{"compound": "amorphous GeS2", "system": "reaction S-S + HF → S-F + H-S of one molecule with one S-S bond, at one 2.02 Å bond picked for a low product and as typical, with the attacked S bonded to 1 S and 1 Ge, and the leaving S to 1 S and 1 Ge at an angle of 105° to the bond, in the product", "method": "r²SCAN+rVV10", "remark": "a learned potential made the glass", "Bader charge on the attacked S atom [e]": 0.19, "net Bader charge on the departing S [e]": -0.26, "Bader effective charge of the F atom originating from the molecule [e]": -0.65, "atoms-in-molecules (AIM) net charge of the transferred hydrogen [e]": 0.02}
{"compound": "Ru_Ni in NiSi(111) (Ni/Si-terminated, site depth 1.7 Å)", "system": "cell edges b₀ < a₀ < c₀", "method": "rev-vdW-DF2", "perpendicular height of ruthenium measured from the outermost atoms of the clean surface [Å]": -1.50, "deviation of the ruthenium atom from the regular lattice position [Å]": 0.19, "distance from the ruthenium atom to its nearest silicon neighbor [Å]": 2.31, "distance from the ruthenium atom to its nearest nickel neighbor [Å]": 2.72, "Bader charge on Ru [e]": -1.06, "maximal displacement magnitude among host atoms [Å]": 0.34}
{"compound": "underdense amorphous InGaZnO4 of density 5.53 g/cm³", "system": "O atom (bonded to 1 In, 2 Ga and 1 Zn at 1.89 to 2.27 Å), quenched structure 5, no defects", "method": "r2SCAN", "remark": "such values missed their lab check; a learned potential made the glass", "oxygen-17 quadrupolar coupling C_Q [MHz]": 2.98, "EFG asymmetry parameter η": 0.57}
{"compound": "β-silicon nitride", "system": "Mg_Si–Hf_Si, charge -2, C1 but nearly Cs symmetry, local vibrational mode: the 3rd highest of 4, mostly of atoms other than the defect's Mg", "method": "r2SCAN", "remark": "may lie within the host's longitudinal optical band", "squared amplitude of the normalised mass-weighted eigenvector on one N atom at a distance of 1.93 Å from the defect Mg": 0.66, "fractional contribution to the mode kinetic energy from a Si atom in the neighbourhood of the defect": 0.13, "squared amplitude of the normalised mass-weighted eigenvector on one N atom at a distance of 1.91 Å from the defect Mg": 0.02}